ordered Ti2In0.5Ga0.5C (P-6m2) was studied in r²SCAN, where its elastic constant (C11) equals 317 GPa, its elastic constant (C12) equals 71.3 GPa, its elastic constant (C13) equals 62.1 GPa, its elastic constant (C33) equals 276 GPa and its elastic constant (C44) equals 102 GPa.

Sc6AsP2S3 (C2/m) was studied in r²SCAN, where its mean Bader charge (Sc) equals 1.68 e, its mean Bader charge (As) equals -1.74 e, its mean Bader charge (P) equals -1.88 e and its mean Bader charge (S) equals -1.52 e.

Nb2Mn3Pt4 (C2/m) was studied in r²SCAN, where its largest spin moment within a sphere equals 3.77 μB.

Na2NiPuO6 (P2_1/c) was studied in r²SCAN+U, where its quadrupole coupling size (Ni) equals 7.30 MHz and its highest NQR line (Ni) equals 3.76 MHz.

Within r²SCAN+rVV10, Ba4PbS5 (I4) is found to have a band centre from the valence band top (filled shells, S 3p) of -1.07 eV.

Within r²SCAN, La4NiRu2 (Fdd2) is found to have a quadrupole coupling size (Ru) of 106 MHz and a highest NQR line (Ru) of 31.7 MHz.

Within r²SCAN, Pd13Te2 (P-1) is found to have a shear modulus of 30.0 GPa, a Young's modulus of 84.8 GPa, a Poisson ratio of 0.41, a density of 11.4 g/cm³, a hydrostatic bulk modulus of 159 GPa and a universal anisotropy index of 3.1.

Rb2KAsO4 (I-42m) was studied in r²SCAN, where its electrons per atom (filled shells, Rb 4p) equals 5.9, its band centre from the valence band top (filled shells, Rb 4p) equals -9.34 eV, its electrons per atom (filled shells, K 3p) equals 6.0, its band centre from the valence band top (filled shells, K 3p) equals -12.70 eV, its electrons per atom (filled shells, As 4s) equals 0.5 and its band centre from the valence band top (filled shells, As 4s) equals -7.09 eV.

Within r²SCAN, Ir2TaAl (I4/mmm) is found to have a shear modulus of 110 GPa, a Young's modulus of 290 GPa, a Poisson ratio of 0.32, a density of 16.4 g/cm³, a hydrostatic bulk modulus of 275 GPa and a universal anisotropy index of 0.93.

RbCdScCl6 (P-31c) was studied in r²SCAN+rVV10, where its band centre from the valence band top (filled shells, Cl 3p) equals -1.22 eV.

Within HSE06, BaAcAsTe (R3m) is found to have a calculated band gap of 1.41 eV.

Within r²SCAN, CmSb5O12 (R-3m) is found to have an electron mass (in the ab plane) of 1.5 m_e and an electron mass (along c) of 1.7 m_e.

HfFe4As2 (P42/mnm) was studied in r²SCAN, where its electrons per atom (filled shells, Hf 5d) equals 3.3, its band centre from the Fermi level (filled shells, Hf 5d) equals -3.08 eV, its electrons per atom (filled shells, Fe 3d) equals 6.8, its band centre from the Fermi level (filled shells, Fe 3d) equals -2.71 eV, its electrons per atom (filled shells, As 4s) equals 1.5 and its band centre from the Fermi level (filled shells, As 4s) equals -12.93 eV.

Within r²SCAN, ScMgAg4 (Cmmm) is found to have a colour CIELAB (L*) of 76, a colour CIELAB (a*) of 1, a colour CIELAB (b*) of 4 and a colour CIELAB (C*) of 4.

Within r²SCAN, Au2Si (Fm-3m) is found to have a shear modulus of 31.8 GPa, a Young's modulus of 88.4 GPa, a Poisson ratio of 0.39, a density of 13.1 g/cm³, a hydrostatic bulk modulus of 132 GPa and a universal anisotropy index of 0.00.

Within r²SCAN, SrCuZnGa (R3m) is found to have a resistivity times mean free path along worst axis of 26.9 ×10⁻¹⁶ Ω m².

Within r²SCAN, Ca3GeO (Pnma) is found to have a field gradient Vzz (Ge) of -1.71 ×10²¹ V/m², a field gradient's asymmetry (Ge) of 0.80, a quadrupole coupling size (Ge) of 8.10 MHz, a highest NQR line (Ge) of 1.28 MHz, a field gradient Vzz (O) of 0.062 ×10²¹ V/m² and a field gradient's asymmetry (O) of 0.87.

Within r²SCAN, BiScV2O8 (P-3m1) is found to have an electron density of states mass of 4.1 m_e, an effective density of conduction states at 300 K of 2.1e+20 per cm³, a distance to the next conduction band of 0.00 eV, a hole mass of 1.7 m_e, a hole density of states mass of 3.5 m_e and an effective density of valence states at 300 K of 1.6e+20 per cm³.

Within r²SCAN+rVV10, (N2H6)(BF4)2 (P-1) is found to have a bulk over shear modulus of 2.38, a longitudinal sound speed of 4.82 km/s, a transverse sound speed of 2.50 km/s, a mean sound speed of 2.80 km/s, a Debye temperature of 409 K and a minimum lattice thermal conductivity of 1.3 W/(m K).

Ti3AuC (Cmcm) was studied in r²SCAN, where its states at the Fermi level equals 0.64 per eV per atom.

Mn2Sb3Te (Pm) was studied in r²SCAN, where its volume equals 25.4 Å³/atom.

C21H15N3O (P-1) was studied in r²SCAN+rVV10, where its distance to the next valence band equals 0.01 eV.

Within r²SCAN, Ba2Mg5Ag5 (Pmmm) is found to have an elastic constant (C11) of 62.2 GPa, an elastic constant (C12) of 31.0 GPa, an elastic constant (C13) of 40.3 GPa, an elastic constant (C22) of 63.3 GPa, an elastic constant (C23) of 26.3 GPa and an elastic constant (C33) of 61.9 GPa.

Within r²SCAN, Y3NiAl3Si2 (P-62m) is found to have a shear modulus of 70.1 GPa, a Young's modulus of 170 GPa, a Poisson ratio of 0.21, a density of 4.54 g/cm³, a hydrostatic bulk modulus of 97.6 GPa and a universal anisotropy index of 0.52.